First-principles data

Compound & System & Theory & Remark & In 3d core-level binding energy shift relative to the In average in the defect-free film [eV] \\
\hline
InGaZnO4 in a low-density amorphous state at 4.75 g/cm³ & In atom (neighbours O at 2.03, 2.12 and 2.16 Å; H at 1.71 Å; nearest metal Zn at 3.03 Å; 1.71 Å from the defect) at an O vacancy holding two H (charge +2; as one H on metal and a hydroxyl; the missing O was bonded to 2 In and 1 Zn; nearest metals In at 2.0 Å, Zn at 2.5 Å, Zn at 2.8 Å, Zn at 3.7 Å and Ga at 4.0 Å) & LAK ΔSCF on r2SCAN geometries & not checked against measurements; a learned potential made the glass; includes a lasting rearrangement of the glass; without the cell's charged background, about 0.2 eV higher per unit of positive charge & 0.21 \\